Computed values

When coherently strained Mo on Ta(100) is calculated with r2SCAN+rVV10 (remark: this method missed its lab check on wetting), the layer 1 addition energy per atom, relative to the equilibrium bulk metal (negative: wets) is 0.18 eV, the per-atom energy of added monolayer 2 with the unstrained bulk metal as zero is 0.10 eV, the per-atom energy of added monolayer 3 with the unstrained bulk metal as zero is 0.21 eV, the formation energy of the first monolayer per unit area, from the bulk metal and the bare substrate is 0.27 J/m^2, the mean adatom binding energy in the first ML, gas-phase atom reference (positive = bound) is 5.81 eV and the energy per atom to bury the first monolayer beneath the top substrate layer is -0.47 eV.
We ran RPBE on coherently strained Co on Cu(110) (remark: the same calculation in r2SCAN+rVV10 missed its lab check on wetting) and found that its layer 1 addition energy per atom, relative to the equilibrium bulk metal (negative: wets) is 0.91 eV, its per-atom energy of added monolayer 2 with the unstrained bulk metal as zero is -0.11 eV, its per-atom energy of added monolayer 3 with the unstrained bulk metal as zero is 0.01 eV, its formation energy of the first monolayer per unit area, from the bulk metal and the bare substrate is 1.53 J/m^2, its mean adatom binding energy in the first ML, gas-phase atom reference (positive = bound) is 3.44 eV and its energy per atom to bury the first monolayer beneath the top substrate layer is -0.33 eV.